Simulation summary

| crystal | symmetry | theory | result |
|---|---|---|---|
| SrLuCuSe₃ | Cmcm | DFT-r2SCAN | occupied Se 4p band center relative to the valence band maximum -2.96 eV |
| CaYAgTeSe₂ | Cmcm | r2SCAN+rVV10 | occupied Te 5p band center relative to the valence band maximum -2.49 eV; Se 4p orbital occupancy per atom 4.9; occupied Se 4p band center relative to the valence band maximum -2.76 eV |
| Cs₃U₂SCl₁₀ | I4/mmm | r2SCAN+U | occupied S 3p band center relative to the valence band maximum -1.64 eV; Cl 3p orbital occupancy per atom 5.4; occupied Cl 3p band center relative to the valence band maximum -2.98 eV |
| Li₂AgPaCl₈ | P-1 | r2SCAN+rVV10 | occupied Cl 3p band center relative to the valence band maximum -2.87 eV |